Pb2HgSTe2 [Imm2, #44] | r²SCAN | density: 8.253 g/cm³ | mean distance to the nearest neighbour: 2.990 Å | lattice constant a: 4.477 Å | lattice constant b: 6.093 Å | lattice constant c: 13.31 Å | mean distance from the Pb site to its 4 nearest neighbours: 3.040 Å